Calculated properties

Ba₂YFe₃O₈ (barium yttrium iron oxide) (P4/mmm, #123), (102) surface, a half-occupied layer of FeO termination above Ba; r²SCAN+U; surface energy: 1.22 J/m²